Simulation summary

[DFT-r2SCAN] ZnO (wurtzite), Mg content 41.7% of cation sites, fully relaxed, single Zn28Mg20O48 SQS (remark: the same calculation in r2SCAN+rVV10 missed its lab check): optical permittivity perpendicular to c = 3.50, optical permittivity along c = 3.57
[r2SCAN+rVV10] GaN (wurtzite), Nd content 8.33% of cation sites, fully relaxed, single Ga44Nd4N48 SQS (remark: this method missed its lab check): optical permittivity perpendicular to c = 5.76, optical permittivity along c = 5.89
[DFT-HSE06] GaN (wurtzite), Gd content 50% of cation sites, fully relaxed, single Ga24Gd24N48 SQS (remark: the same calculation in r2SCAN+rVV10 missed its lab check): optical permittivity perpendicular to c = 5.83, optical permittivity along c = 5.95
[DFT-PBEsol] wurtzite AlN with 25% Zn and 25% Ti on the cation sublattice, fully relaxed, single Al24Zn12Ti12N48 SQS (remark: the same calculation in r2SCAN+rVV10 missed its lab check): optical permittivity perpendicular to c = 6.40, optical permittivity along c = 6.78
[r2SCAN+rVV10] Al0.75Sc0.25N (wurtzite), Gd content 12.5% of cation sites, fully relaxed, single Al30Sc12Gd6N48 SQS (remark: this method missed its lab check): optical permittivity perpendicular to c = 5.22, optical permittivity along c = 5.44
[DFT-r2SCAN] wurtzite GaN with Zn on 8.33% of the cation sites and Zr on 8.33% of the cation sites, stress-free, one quasi-random Ga40Zn4Zr4N48 cell (remark: the same calculation in r2SCAN+rVV10 missed its lab check): optical permittivity perpendicular to c = 5.74, optical permittivity along c = 5.96
[r2SCAN+rVV10] ZnO (wurtzite), Mg content 25% of all cation sites, adjacent basal planes filled in turn by Mg, no applied stress or strain, modeled with a Zn36Mg12O48 cell (remark: this method missed its lab check): optical permittivity perpendicular to c = 3.88, optical permittivity along c = 3.83
[DFT-PBEsol] wurtzite AlN with Mg on 4.17% of the cation sites and Ta on 2.08% of the cation sites, stress-free, one quasi-random Al45Mg2TaN48 cell (remark: the same calculation in r2SCAN+rVV10 missed its lab check): optical permittivity perpendicular to c = 4.66, optical permittivity along c = 4.93
[r2SCAN+rVV10] wurtzite ZnO with Ca on 8.33% of the cation sites, (0001) film at +2% biaxial strain, one quasi-random Zn44Ca4O48 cell (remark: this method missed its lab check): optical permittivity perpendicular to c = 4.25, optical permittivity along c = 4.24
[DFT-HSE06] AlN (wurtzite), Sc content 12.5% of cation sites, fully relaxed, single Al42Sc6N48 SQS (remark: the same calculation in r2SCAN+rVV10 missed its lab check): optical permittivity perpendicular to c = 4.37, optical permittivity along c = 4.56
[DFT-r2SCAN] Ga0.75Sc0.25N (wurtzite), Y content 16.7% of cation sites, fully relaxed, single Ga28Sc12Y8N48 SQS (remark: the same calculation in r2SCAN+rVV10 missed its lab check): optical permittivity perpendicular to c = 5.93, optical permittivity along c = 6.05
[DFT (LDA)] wurtzite GaN with 4.17% Zn and 4.17% Sn on the cation sublattice, fully relaxed, single Ga44Zn2Sn2N48 SQS (remark: the same calculation in r2SCAN+rVV10 missed its lab check): optical permittivity perpendicular to c = 5.83, optical permittivity along c = 6.02